First-principles data

r2SCAN gives monoclinic AlSnF5 in C2/m a formation energy of -3.22 eV/atom.
r2SCAN predicts that a (102)-oriented surface of tetragonal SrCu2Si2 in I4/mmm has a surface energy of 1.07 J/m2.